DFT results

## Al2O3 on In0.5Ga0.5As(001) with cation termination, Al atom (bonded to 3 O at 1.70 to 1.80 Å and 1 In at 2.79 Å; 1.9 Å from the defect's centre; 2.6 Å into the amorphous Al2O3 from the interface) at an O vacancy (charge 0; 0.8 Å into the amorphous Al2O3 from the interface) in a stack
HSE06 hybrid DFT results
remark: one small model of the interface; the alloy is an ordered stand-in; atoms move off their sites
ground-state intrinsic atomic orbital (IAO) charge on the aluminum atom: 1.14 e

## non-crystalline Al2O3 on top of a single WSe2 monolayer, Al atom (bonded to 4 O at 1.71 to 1.89 Å; 1.7 Å from the defect's centre; 2.0 Å into the amorphous Al2O3 from the interface) at an O dangling bond (backed by two Al) (charge -1; 1.3 Å into the amorphous Al2O3 from the interface) in a stack
HSE06 on HSE06+D3(BJ) geometries results
remark: one small model of the interface
ground-state intrinsic atomic orbital (IAO) charge on the aluminum atom: 1.33 e